r2SCAN + harmonic transition-state theory gives Cl_i migration in Ti2N [P42/mnm] (in its stable configuration Cl displaces N and occupies its site, along [001], where diffusion is fastest) (remark: not checked against measurements; the lowest interstitial has a host atom off its site, which may take a high barrier to reach; in the undisturbed crystal it would dissolve less, bind to vacancies more strongly and perhaps move faster; one saddle of the network is mostly a move of host atoms, with an assumed prefactor; reaching this path from the most stable site may cost more) a log10 of the diffusion coefficient in m²/s at 100 °C of -10.9, a log10 of the diffusion coefficient in m²/s at 400 °C of -9.3, a log10 of the diffusion coefficient in m²/s at 800 °C of -8.6, an activation energy for diffusion from the Arrhenius slope at 400 °C of 0.26 eV and a log10 D0 (D0 in m²/s, T = 400 °C) of -7.3.